{"compound": "K3TaS4", "space_group": "R3m", "method": "r2SCAN+rVV10", "formation energy [eV/atom]": -1.46}
{"compound": "B10 S2 Sc7", "space_group": "P-6m2", "system": "(10-17) surface plane", "method": "r²SCAN", "surface energy [J/m2]": 1.88}
{"compound": "Rb2KInBi2", "space_group": "Ibam", "system": "temperature: 300", "method": "Boltzmann equation in PET-MAD, on a structure that the potential relaxed and DFT didn't", "share of the lattice thermal conductivity that is tunnelling between modes at 300 K by the Boltzmann equation in a learned potential [%]": 12.00, "share of the heat-carrying phonons' scattering that is by four-phonon collisions at 300 K by the Boltzmann equation in a learned potential [%]": 13.0, "free path beyond which half of the heat is carried at 300 K by the Boltzmann equation in a learned potential [nm]": 14.4, "lattice thermal conductivity along a at 300 K by the Boltzmann equation in a learned potential [W/(m K)]": 0.47, "lattice thermal conductivity along b at 300 K by the Boltzmann equation in a learned potential [W/(m K)]": 0.36, "lattice thermal conductivity along c at 300 K by the Boltzmann equation in a learned potential [W/(m K)]": 0.75}
{"compound": "Ba1 Mg1 Si1", "space_group": "P4/nmm", "method": "r²SCAN", "formation energy [eV/atom]": -0.48}
{"compound": "Br2 Cs1 Na7", "space_group": "P4/mmm", "system": "(215) surface plane", "method": "r2SCAN+rVV10", "surface energy [J/m2]": 0.26}
{"compound": "Bi2 Ga1 O5", "space_group": "Cmc21", "system": "wavelength: 555, thickness: 200", "method": "r²SCAN", "remark": "only rough, in a semimetal", "ratio of the second-greatest to the greatest of the three principal plasma energies": 0.64}
{"compound": "Al1 Mo1 O3", "space_group": "P21/m", "method": "Boltzmann equation in r2SCAN+U", "remark": "without scattering by spins", "ratio of the best direction's lattice thermal conductivity to the worst's at 300 K by the Boltzmann equation in r2SCAN+U": 2.67, "lattice thermal conductivity in its worst direction at 300 K by the Boltzmann equation in r2SCAN+U [W/(m K)]": 16.61, "mean lattice thermal conductivity in r2SCAN+U at 300 K [W/(m K)]": 29.2}
{"compound": "Cu1 O3 Ta1", "space_group": "C2/m", "method": "r2SCAN+U", "shear modulus [GPa]": 31, "Young's modulus [GPa]": 80}
{"compound": "V2O5 (vanadium pentoxide)", "space_group": "C2", "measured": "V2O5 (Pmmn): band gap 2.23 eV", "method": "HSE06", "calculated band gap [eV]": 2.41}
{"compound": "Al1 Ge2 P1", "space_group": "R3m", "method": "r²SCAN", "bulk modulus [GPa]": 79}
{"compound": "Al1 Fe3 Y2", "space_group": "R-3m", "method": "r²SCAN", "bulk modulus [GPa]": 85}
{"compound": "Fe3Rh", "space_group": "I4/mmm", "measured": "Fe0.75Rh0.25 (alloy): saturation moment per atom 2.39 μB (0 K)", "method": "revTPSS", "remark": "the magnetic order is undecided", "net magnetic moment [μB/atom]": 0.70}